With r2SCAN on r2SCAN+rVV10 geometries, we obtain for an isolated slab with 12 metal-atom layers built from bulk ferroelectric Pca21 ZrO2 in the (101) orientation (polar axis along c, clean surfaces, labeled by the as-cut polarization) (remark: not checked against measurements; the film left that phase as it relaxed, and what it became depends on the search) a slab energy in excess of the bulk crystal divided by the total area of both surfaces of 1.846 J/m2, an energy with respect to the bulk monoclinic (P21/c) phase of 406.1 meV per cation and a vacuum level offset ΔE_vac (positive polar face minus negative polar face) of 0.01 eV. With rev-vdW-DF2, we obtain for solid Ti(C4H9Se)2(C5H5)2 (C4H9Se has SMILES CC(C)(C)[Se-]) (molecular crystal, space group C2/c, 2 formula units per primitive cell, an ordered model of a disordered crystal) a crystal density of 1.622 g/cm^3, a cell edge length parallel to the unique axis of 9.329 Å and a lowest optic mode frequency at the Brillouin-zone centre of 4 cm^-1.